DFT results

| compound | space group | system | theory | remark | result |
|---|---|---|---|---|---|
| Dy-doped wurtzite AlN with Dy on 8.33% of cation sites | - | unstressed, one Al44Dy4N48 SQS, uniform polarity inversion across the flat-layer hexagonal state | r2SCAN | not checked against measurements | transition-state energy for polarization switching, relative to the initial polar state 232.9 meV per formula unit; total energy change on polarization reversal with the dopant configuration frozen 0.6 meV per formula unit; half of the polarisation reversal 2P_s along the c-axis 127.2 μC/cm² |
| amorphous Ga-Zn oxide (Ga:Zn = 1:5) | - | O atom (bonded to 4 Zn; 2.64 Å from the defect) at an O vacancy (charge +2; the missing O was bonded to 4 Zn; nearest metals Zn at 2.1 Å, Zn at 2.3 Å, Zn at 2.3 Å, Zn at 2.4 Å and Zn at 2.9 Å) | r2SCAN | not checked against measurements; a learned potential made the glass; without the cell's charged background, about 0.2 eV higher per unit of positive charge; with the core hole its sign may differ | initial-state ΔBE(O 1s) vs. the O mean in the defect-free film 0.26 eV; defect-induced initial-state shift in the O 1s binding energy of the same atom 0.46 eV |
| bare Co(0001) slab | - | reaction HfCp(NMe2)3 → C11H22HfN3* + H* (by C-H scission; HfCp(NMe2)3 = (cyclopentadienyl)tris(dimethylamido)hafnium), in-plane cell area 0.84 nm² | rev-vdW-DF2//r2SCAN+rVV10 | not checked against measurements | ΔE_rxn (separated reactants → adsorbed products) -1.42 eV |
| gaseous AlCl2(NEtMe) | - | name: dichloro(ethylmethylamido)aluminium | B2GP-PLYP-D3(BJ)//ωB97X-D3(BJ) | not checked against measurements | IE_ad 8.31 eV; electron affinity (adiabatic) 0.65 eV; E(neutral) − E(anion) at the anion's equilibrium geometry 1.78 eV |
| gas-phase reaction AlMe2(NiPr2) → AlHMe2 + iPrN=CMe2 | - | - | ωB97M-V//PBE0-D3(BJ) | not checked against measurements; the saddle lies below the separated products | single-step barrier height in enthalpy at 298 K 130.2 kJ mol⁻¹; ΔG^‡ for one step at 298 K, 1 bar 133 kJ mol⁻¹; ΔG^‡ for one step at 500 K, 1 bar 133 kJ mol⁻¹; ΔG^‡ for one step at 700 K, 1 bar 133 kJ mol⁻¹ |
| the reaction Ru(PhEt)(chd)(g) → Ru(s) + cyclo[C(CHCH2)CHCHCHCHCH](g) + C6H6(g) + 2 H2(g) | - | PhEt: ethylbenzene, chd: 1,3-cyclohexadiene | RPBE//rev-vdW-DF2 | this method missed its lab check, putting depositions too far uphill | ΔE_elec of reaction -0.06 eV; ΔG_rxn (200 °C, each gas at 1 bar) -2.60 eV; ΔG_rxn (300 °C, each gas at 1 bar) -3.04 eV; ΔG_rxn (400 °C, each gas at 1 bar) -3.48 eV |
| zinc-blende ZnS | F-43m | interstitial H (H_i) diffusion, path: the lowest for long-range travel, charge +1 | r2SCAN | not checked against measurements | lowest principal value of the elastic dipole difference, saddle point minus orientation-averaged ground state (positive = expansive) -6.7 eV; middle principal value of the elastic dipole difference between the transition state and the orientational average of the ground state, positive for expansion -0.9 eV; maximum eigenvalue of the elastic dipole difference P_saddle − ⟨P_gs⟩, with ⟨ ⟩ the average over orientations (positive = expansive) -0.7 eV |
| 3C-carborundum | F-43m | interstitial Pt | r2SCAN with HSE06 band edges | a lower state may be missing | zero-phonon line energy E_ZPL for capture of an electron by the defect with charge +2 1.30 eV; reorganization energy for electron capture by the q = +2 defect 0.55 eV; average vibrational quantum for electron capture by a centre of charge +2 66 meV; classical activation energy for non-radiative electron capture by a centre of charge +2 0.26 eV; luminescence band width at room temperature for capture of an electron by the defect with charge +2 0.48 eV |
| 180° domain wall of (100) orientation in ZrO2 in its polar orthorhombic Pca2_1 structure | - | tetragonal distortion pattern preserved, polar layers aligned, strain perpendicular to the polar axis of -1.5% along a and 0% along b | HSE06 on r2SCAN+rVV10 geometries | not checked against measurements | domain wall energy 166.3 mJ/m²; barrier for the whole wall to move one step, with oxygen staying in its cation tetrahedron 63.4 mJ/m² |
| amorphous In-Ga-Zn-O (In:Ga:Zn = 2:1:1) | - | O atom (bonded to 2 In and 1 Zn; 3.35 Å from the defect) at an O vacancy (charge 0; the missing O was bonded to 1 In, 1 Ga and 1 Zn; nearest metals Ga at 1.5 Å, In at 1.9 Å, Zn at 2.5 Å, Ga at 3.4 Å and Zn at 3.5 Å) | r2SCAN | such values missed their lab check; a learned potential made the glass | ¹⁷O quadrupolar coupling constant C_Q 5.13 MHz; electric field gradient asymmetry parameter 0.16 |
| a-InGaZnO4 cooled at a rate of 3 × 10¹² K/s | - | Ga atom (with a share of the trapped electrons; neighbours O at 1.90, 1.94 and 1.97 Å; nearest metal In at 2.71 Å; 1.58 Å from the defect) at an O vacancy holding one H (charge -1; as H on metal; the missing O was bonded to 1 In and 2 Ga; nearest metals Ga at 1.6 Å, In at 1.6 Å, Ga at 2.2 Å, In at 3.1 Å and Ga at 3.6 Å) | LAK ΔSCF on r2SCAN geometries | not checked against measurements; a learned potential made the glass; metals trap two of the electrons, and in HSE06 such forms are almost never as stable as charge +1; without the cell's charged background, about 0.2 eV higher per unit of positive charge | Ga 2p core-level binding energy shift relative to the Ga average in the defect-free film -0.47 eV |
| amorphous ternary oxide containing indium and gallium in a mole ratio of 1 to 1 | - | O atom (bonded to 3 In and 1 Ga at 1.85 to 2.42 Å), sample 3, generated by quenching, no defect introduced | r2SCAN | such values missed their lab check; a learned potential made the glass | ¹⁷O quadrupolar coupling constant C_Q 2.88 MHz; electric field gradient asymmetry parameter 0.64 |
| splitting of chemisorbed SiH3OCH(CH3)2 into adsorbed SiH2OCH(CH3)2 and a hydrogen adatom on Si-terminated C54-type TiSi2(111) | - | - | rev-vdW-DF2 | - | length of the breaking Si-H bond in the transition state 2.64 Å; imaginary frequency of the transition state (magnitude, rigid slab) 54 cm-1; Bader charge on the adsorbate in the transition state (net) -0.57 e; change in forward activation energy on including zero-point energy -0.04 eV |
| reaction of H3O⁺(aq) with the SiO2 model cluster Si(OH)2F-OSiH3 that hydrolyzes the Si–O bond | - | no further explicit waters, etchant at 1 mol/L, associative path | DLPNO-CCSD(T)/CBS//B3LYP-D4 plus ωB97M-V/SMD solvation | this method missed its lab check; with so few waters the separated reactants lie too high, so the etchant seems too reactive | Gibbs free energy barrier at 25 °C (largest rise from the reactants or any preceding minimum) 87.0 kJ mol⁻¹; per-bond log10 TST rate (rate in s⁻¹) for 1 M etchant at T = 25 °C -2.4 |
| gas-phase dissociation Hhfac → hfac + H | - | parent molecule: hexafluoroacetylacetone (enol), hfac: the neutral radical of the hexafluoroacetylacetonato ligand | r2SCAN-D4//ωB97X-D3(BJ) | not checked against measurements | energy required to break the bond at T = 0 K 4.11 eV |
| polar o-Hf0.5Zr0.5O2 with 12.5% of the cations replaced by Y and 3.12% of the O sites left vacant as compensation | - | ε_biax = -2%, (001) film, one Hf14Zr14Y4O62 SQS, monodomain, axes: 1 long, 3 along P (P = 0 in fluorite) | PBEsol | not checked against measurements | piezoelectric coefficient e33 -0.14 C/m²; piezoelectric coefficient e31 0.69 C/m²; piezoelectric coefficient e32 -1.35 C/m²; piezoelectric coefficient e15 0.41 C/m²; piezoelectric coefficient e24 0.96 C/m² |
| TiAl (titanium monoaluminide) | P4/mmm | vacancies created by randomly removing Al atoms, concentration 24% on the aluminum sublattice, 11.8 per 100 sites overall | r2SCAN on PBEsol geometries | the lattice partly rebuilt itself on relaxing; a cell changed shape, which a film might not allow | g(E_F), electronic density of states per atom at the Fermi level 0.86 states/(eV atom) |
| polar orthorhombic (space group No. 29, Pca2_1) Hf0.5Zr0.5O2 containing W on 12.5% of cation sites and compensating cation-site vacancies on 6.25% of cation sites | - | σ = 0, Zr14Hf12W4O64 SQS (one configuration), homogeneous P reversal through P4_2/nmc | r2SCAN+rVV10 | this method missed its lab check; the polar phase is strongly distorted; the tetragonal structure is distorted; real films switch at far lower fields | E_c,int from the path's maximum slope, forward direction 28.9 MV/cm; intrinsic E_c from the steepest slope of the path (backward) 28.7 MV/cm |
| thermal ALD of Al3Ti on Al-terminated Al3Ti(110) using Ti(C6H6)2, AlCl3 and H2 in sequence | - | doses: 10 Pa for 2 s then 100 Pa for 10 s then 100 Pa for 10 s, with 5 s purges | a mean-field microkinetic model on RPBE//rev-vdW-DF2 (worse than guessing on published processes) | this model missed its lab check; the model has no sink for the precursor's carbon, so any that stays limits growth; saturation is unsure, as dense layers rebuild the surface; no growth of Al3Ti; that may be false, as this functional puts deposition too far uphill | net per-cycle Al growth at 100 °C 0.00 atoms/nm²; net per-cycle Ti growth at 100 °C 0.00 atoms/nm²; net per-cycle Al growth at 200 °C -0.064 atoms/nm²; net per-cycle Ti growth at 200 °C -0.021 atoms/nm² |
| amorphous In-Ga-Zn-O (In:Ga:Zn = 3:1:1) | - | O atom (bonded to 1 In and 3 Zn; 2.67 Å from the defect) at an O vacancy (charge +2; the missing O was bonded to 1 In and 3 Zn; nearest metals Zn at 2.2 Å, Zn at 2.6 Å, In at 2.7 Å, Zn at 2.7 Å and Zn at 3.3 Å) | LAK on r2SCAN geometries | such values missed their lab check; a learned potential made the glass | ¹⁷O quadrupolar coupling constant C_Q 2.09 MHz |
| the reaction cyclo[C(CH2CH3)CH2CH2CHCHCH]* → cyclo[C(CH2CH3)CH2CHCHCHCH]* + H* on Mo(110) | - | - | harmonic transition-state theory on optB88-vdW//rev-vdW-DF2 | the same calculation in rev-vdW-DF2 missed its lab check on barriers | decadic logarithm of the forward rate coefficient in s⁻¹ at 200 °C 11.9; decadic logarithm of the forward rate coefficient in s⁻¹ at 300 °C 12.2; decadic logarithm of the forward rate coefficient in s⁻¹ at 400 °C 12.3; 300 °C reverse rate constant per site at unit coverages, log10(k/s⁻¹) 6.5; log10 of the reaction probability per gas-surface collision at 300 °C 0.0 |
| AsH3 adsorbed on bare W(110) | - | coverage 0.88 per nm², intact | rev-vdW-DF2 | at best metastable, as a reacted form is lower in r2SCAN+rVV10 | shortest As_ads–W_surf bond distance 2.61 Å |
| O vacancy with 2 N in place of 2 O beside it near the interface of amorphous Al2O3 on amorphous InGaZnO4 | - | 5.1 Å into the a-Al2O3 from interface 1 | HSE06 | one site in one model; the defect moves or rebonds away from this site | net spin moment of the cell at charge +1 1 μ_B; Hirshfeld spin population of the most spin-polarized atom, N, charge state +1 0.71 μ_B |
| a free-standing (111) film of 5 cation layers cut from polar orthorhombic (Pca21) Hf0.5Zr0.5O2 | - | polar axis c, Hf and Zr in alternate planes, at -3% biaxial strain, bare, faces named by its polarization as cut | LDA on r2SCAN+rVV10 geometries | not checked against measurements; the film left that phase as it relaxed, and what it became depends on the search | slab excess energy over the equally strained bulk, divided by the combined area of both faces 1.341 J m-2; energy relative to the unstrained bulk monoclinic (P21/c) phase 435.2 meV per cation; vacuum level (VL) offset of the +P face with respect to the −P face 0.35 eV |
| gas-phase ligand exchange TiCpCl3 + Si2H6 → TiHCpCl2 + SiH3SiH2Cl | - | - | PBE0-D3(BJ)//ωB97X-D3(BJ) | not checked against measurements | Δ_rH(298 K) 67.9 kJ mol⁻¹ |
| methylated amorphous SiO2 with 2.8 × 10¹⁴ Si-CH3/cm² and 1.4 × 10¹⁴ OH/cm² (SiOCH model) | - | ethanol adsorbed, 1.45 nm² slab cell, gas phase at 10 Pa | transition-state theory on rev-vdW-DF2//r2SCAN+rVV10 | not checked against measurements; one patch of a glass that a learned potential made; the slab may have a lower form | log10 of the equilibrium fractional coverage by the intact molecule at 250 °C, ignoring reactions -6.1 |
| gaseous AlMe2(CH2tBu) | - | - | PBE0-D3(BJ) | - | shortest Al-C bond length (center to ligand) 1.958 Å; maximum Al-C distance between the central atom and its ligands 1.968 Å; IAO partial charge of the central Al atom 1.14 e; net Bader charge on the Al center 2.29 e |
| second transition state in the aqueous cleavage of the Si-O bond of Si(NHSiH3)2(OH)-OSiH3 (a cluster model of silicon oxynitride) by OH⁻ | - | 3 further explicit waters, etchant at 1 mol/L, associative path; at this point: Si-O breaks | ωB97M-V/SMD//B3LYP-D4 | - | Wiberg bond index (WBI) for the Si-O bond to the departing group 0.15; intrinsic atomic orbital (IAO) charge on the Si center 1.81 e; intrinsic atomic orbital (IAO) charge of the departing oxygen -1.05 e |
| Co(iPr-dad)2 adsorbed on Si-terminated CoSi2(111) | - | iPr-dad: 1,4-diisopropyl-1,4-diazabutadiene | optB88-vdW//rev-vdW-DF2 | the same calculation in rev-vdW-DF2 missed its lab check | adsorption energy (negative values indicate binding) -1.70 eV; formation energy referenced to solid Co and gas-phase CH4, NH3 and H2 13.92 eV |
| zinc-blende Si0.5Ge0.5 | - | missing Si atom adjacent to C at the Si position, an ordered alloy, charge +1, spin 1/2, about Cs symmetry, nucleus: Ge with 3 Si at 2.40 to 2.43 Å, 4.16 Å from the atom with the most spin | HSE06 | sensitive to the k-mesh; the isotropic part lacks core polarization | germanium-73 hyperfine tensor eigenvalue closest to zero -63.1 MHz; intermediate-magnitude principal value of the ⁷³Ge hyperfine tensor -64.0 MHz; ⁷³Ge principal hyperfine coupling constant (largest in magnitude) -91.8 MHz |
| Si(100)-(2×1), with one H on each dimer atom, carrying the product of Mo(CO)6 → Mo(CO)5* + CO | - | reaction Mo(CO)5* + H2 → Mo(CO)4(H2)* + CO, in-plane cell area 1.18 nm² | ωB97M-V//r2SCAN+rVV10 | not checked against measurements | ΔE_rxn (separated reactants → adsorbed products) 0.74 eV; reaction energy between isolated reactants and isolated products 0.85 eV; gaseous product desorption energy 0.11 eV |
| [Ga(H2O)6]^3+ + NH2OH <=> [Ga(NH2OH)(H2O)5]^3+ + H2O (aqueous) | - | ligand, in any protonation state: hydroxylamine | r2SCAN-D4/SMD//B3LYP-D4 with 12 explicit outer waters | the same calculation in ωB97M-V/SMD missed its lab check; the method's mean absolute error on like measurements is 1.9 log units | log₁₀ K_bind (25 °C) 3.0 |